When eta-AuSn₄ (Ccce) (biaxial ε_∥ = -0.5%, (001) plane) is calculated with MACE-MPA-0 (machine-learned potential), the strain-induced change in total energy is 0.277 meV/atom and the ⟨σ_∥⟩ (tension positive) is -0.345 GPa. When F3 Lu1 (P3̄m1) ([0001] axis strained uniaxially by -2.4%) is calculated with r²SCAN, the strain-induced change in total energy is 8.231 meV/atom and the tension-positive uniaxial stress is -8.586 GPa. When stannite Ag₂ZnSnTe₄ ([001] axis strained uniaxially by -4.5%) is calculated with MACE-MPA-0 (machine-learned potential), the strain-induced change in total energy is 3.964 meV/atom and the tension-positive uniaxial stress is -0.794 GPa. When Mg3 O5 Zn2 (C2/m) ([001] axis strained uniaxially by +3%) is calculated with SevenNet-l3i5 (machine-learned potential), the strain-induced change in total energy is 6.786 meV/atom and the tension-positive uniaxial stress is 7.506 GPa. When Nb1 P2 Ta1 (Pc) (biaxial ε_∥ = -1%, (001) plane) is calculated with PBEsol, the strain-induced change in total energy is 3.954 meV/atom and the ⟨σ_∥⟩ (tension positive) is -4.179 GPa. When a sheet of Bi2Te3 (-0.5% biaxial strain in its plane) is calculated with PET-OMat-S+D3(BJ) (machine-learned potential), the strain-induced change in total energy is 0.308 meV/atom and the average in-plane stress (tensile positive) is -0.302 N/m. When a 2D sheet of Pd2 S2 Se1 Te1 (biaxially strained in plane by +1%) is calculated with PBE, the strain-induced change in total energy is 1.739 meV/atom and the average in-plane stress (tensile positive) is 0.530 N/m. When N5 Nb2 Ta3 (Amm2) (+1% biaxial strain in (001), no Poisson relaxation) is calculated with PET-OMAD-S (machine-learned potential), the strain-induced change in total energy is 4.858 meV/atom and the ⟨σ_∥⟩ (tension positive) is 7.287 GPa.